Simulation summary

r2SCAN run on monoclinic Ti2TaGeSi5 (C2) finished: mean distance from the Ta site to its 10 nearest neighbours = 2.704 Å